Computed values

compound  case  method  remark  shortest adsorbate–surface B–Ni distance [angstrom]  shortest adsorbate–surface H–Ni distance [angstrom]  largest B-H bond length change upon adsorption [angstrom]
B2H6(ads) on clean Ni(111)  1.20 intact molecules per nm²  r2SCAN+rVV10  at best metastable, as a reacted form is lower in r2SCAN+rVV10  2.06  1.57  0.149